{"compound": "(110) tetragonal AlAu3Mn2 surface", "space_group": "No. 99", "system": "9.5 Å film", "method": "PBEsol", "work function [eV]": 4.8}
{"compound": "(110) tetragonal HfSc4Mg3 surface", "space_group": "No. 123", "system": "4.5 Å film", "method": "r²SCAN+SOC", "work function [eV]": 3.3}
{"compound": "Ta3W3Mo2", "space_group": "Immm", "system": "(100) surface, 8.0 Å film", "method": "r2SCAN", "work function [eV]": 4.0}
{"compound": "La2ZnVO6", "space_group": "R-3", "system": "(11-20) surface, 11.1 Å film", "method": "PBEsol", "work function [eV]": 3.8}
{"compound": "(100) orthorhombic Sc3Se2S surface", "space_group": "No. 71", "system": "7.5 Å film", "method": "HSE06", "work function [eV]": 3.1}
{"compound": "Hf3ZrC2Sn2", "space_group": "P3m1", "system": "(11-20) surface, 8.3 Å film", "method": "r2SCAN", "work function [eV]": 3.7}
{"compound": "(100) tetragonal NbSr2O4 surface", "space_group": "No. 139", "system": "8.0 Å film", "method": "HSE06", "work function [eV]": 2.1}
{"compound": "IrTe5", "space_group": "C2/m", "system": "(010) surface, 8.1 Å film", "method": "MS1", "work function [eV]": 4.8}
{"compound": "(110) tetragonal In5Y4Sr surface", "space_group": "No. 123", "system": "5.3 Å film", "method": "r2SCAN", "work function [eV]": 3.4}
{"compound": "(11-20) rhombohedral Ga4CoRh2La surface", "space_group": "No. 166", "system": "8.3 Å film", "method": "r2SCAN", "work function [eV]": 4.1}
{"compound": "ZnAu2Hf", "system": "thin (110)-oriented layer, about 9 Å thick, with Sc for the outermost Hf", "method": "PBEsol", "work function [eV]": 4.1}
{"compound": "(100) tetragonal Cu2GdSi2 surface", "space_group": "No. 139", "system": "4.0 Å film", "method": "r2SCAN", "work function [eV]": 4.0}